Simulation summary

At the HSE06 hybrid DFT level, orthorhombic Be2Hg2STe3 (No. 25) (-2% (001) biaxial strain) shows a computed smallest direct gap of 0.875 eV, an E_strained − E_unstrained of 4.932 meV/atom and a direction-averaged in-plane stress σip (positive for tension) of -1.557 GPa.
At the WC level, orthorhombic Ca3Mn2O5 (No. 71) shows a net spin moment of 0.7 μ_B/atom.
At the HSE06 hybrid DFT level, Ta2Nb2CN (P3m1) (+2% biaxial strain in the (11-20) plane) shows a density of states within about 0.2 eV of the Fermi energy of 0.323 states/eV per atom, an E_strained − E_unstrained of 17.16 meV/atom and a direction-averaged in-plane stress σip (positive for tension) of 10.02 GPa.
At the DFT (PBEsol) level, cubic LiTiRuBi (No. 216) shows a B0 of 135 GPa.
At the HSE12s level, orthorhombic InB3P2As2 (No. 38) (remark: doubtful) shows a computed smallest direct gap of 0.498 eV.
According to optB86b-vdW, rhombohedral LaIrCo2 (No. 166) (fixed LaFeCo2 cell) has a density of states within about 0.2 eV of the Fermi energy of 1.115 states/eV per atom, an average Fermi velocity of 2.171 10⁵ m/s, a spin polarization near the Fermi level of -56.54 % and a largest atomic spin magnetic moment of 0.853 μ_B.
According to DFT (PBEsol), VAg3 (Pm-3m) has an average volume per atom of 17 Å3/atom.
According to HISS, orthorhombic Zr2MoN (No. 71) has a density of states within about 0.2 eV of the Fermi energy of 0.539 states/eV per atom and an average Fermi velocity of 3.469 10⁵ m/s.